Crystal & Case & Theory & Remark & d(Br-Mg) in the product for the intended bond [Å] \\
\hline
(110) facet of MgF2 & ligand transfer F* + SiBr4 → Br* + SiFBr3, which hands Br to a top Mg atom (originally bonded to 5 F), 1.58 nm² cell & r2SCAN+rVV10 & the ligand ends on another atom & 3.90 \\